HSE06 gives moncheite (platinum ditelluride) (biaxial ε∥ = -2.4%, (0001) plane) a frequency of the lowest Γ-point optical mode (negative values denote imaginary frequencies) of 133.1 cm⁻¹.